DFT results

At the r2SCAN+U level, Mg₂MnTaO₆ [No. 1] shows a mean on site force constant (Mg) of 168 N/m, a mean on site force constant (Mn) of 301 N/m, a mean on site force constant (Ta) of 511 N/m and a mean on site force constant (O) of 218 N/m.

At the r2SCAN+U level, CaCoSi₄O₁₀ [No. 68] shows a mean on site force constant (Ca) of 116 N/m, a mean on site force constant (Co) of 206 N/m, a mean on site force constant (Si) of 771 N/m and a mean on site force constant (O) of 365 N/m.

At the r2SCAN level, Ca₃Hf₂ZrN₆ [No. 12] shows a mean on site force constant (Ca) of 158 N/m, a mean on site force constant (Hf) of 272 N/m, a mean on site force constant (Zr) of 270 N/m and a mean on site force constant (N) of 184 N/m.

At the r2SCAN+rVV10 level, K₂MnS₂ [No. 72] shows a mean on site force constant (K) of 35 N/m, a mean on site force constant (Mn) of 123 N/m and a mean on site force constant (S) of 91 N/m.

According to r2SCAN, NdAl3(BO3)4 [R32] has a mean on site force constant (Nd) of 249 N/m, a mean on site force constant (Al) of 307 N/m, a mean on site force constant (B) of 637 N/m and a mean on site force constant (O) of 374 N/m.

According to r2SCAN, MgHfNi₂Bi₂ [No. 122] has a mean on site force constant (Mg) of 67 N/m, a mean on site force constant (Hf) of 167 N/m, a mean on site force constant (Ni) of 120 N/m and a mean on site force constant (Bi) of 154 N/m.

According to r2SCAN+rVV10, selenium dioxide [No. 19] has a mean on site force constant (Se) of 474 N/m and a mean on site force constant (O) of 235 N/m.

According to r2SCAN, Zn2TiO4 [P4322] has a mean on site force constant (Zn) of 149 N/m, a mean on site force constant (Ti) of 312 N/m and a mean on site force constant (O) of 200 N/m.

According to r2SCAN, ZrPtSn [No. 216] has a mean on site force constant (Zr) of 191 N/m, a mean on site force constant (Pt) of 184 N/m and a mean on site force constant (Sn) of 163 N/m.

At the r2SCAN level, o-MoRuP shows a mean on site force constant (Mo) of 185 N/m, a mean on site force constant (Ru) of 287 N/m and a mean on site force constant (P) of 221 N/m.

According to r2SCAN, Sc₆Rh₇Al₁₆ [No. 225] has a mean on site force constant (Sc) of 95 N/m, a mean on site force constant (Rh) of 149 N/m and a mean on site force constant (Al) of 139 N/m.

According to r2SCAN, BaPr2Sc2O7 [P42/mnm] has a mean on site force constant (Ba) of 100 N/m, a mean on site force constant (Pr) of 212 N/m, a mean on site force constant (Sc) of 280 N/m and a mean on site force constant (O) of 151 N/m.

At the r2SCAN level, dravite (NaMg₃Al₆Si₆O₁₈(BO₃)₃(OH)₄) shows a mean on site force constant (Na) of 44 N/m, a mean on site force constant (Mg) of 204 N/m, a mean on site force constant (Al) of 321 N/m, a mean on site force constant (H) of 291 N/m, a mean on site force constant (Si) of 781 N/m and a mean on site force constant (B) of 645 N/m.

According to r2SCAN, Cs2BeF4 [Pnma] has a mean on site force constant (Cs) of 38 N/m, a mean on site force constant (Be) of 299 N/m and a mean on site force constant (F) of 111 N/m.

According to r2SCAN, Ba₂Gd₂Si₄O₁₃ [No. 15] has a mean on site force constant (Ba) of 99 N/m, a mean on site force constant (Gd) of 230 N/m, a mean on site force constant (Si) of 733 N/m and a mean on site force constant (O) of 293 N/m.

At the r2SCAN level, zirconium digermanide [No. 63] shows a mean on site force constant (Zr) of 174 N/m and a mean on site force constant (Ge) of 128 N/m.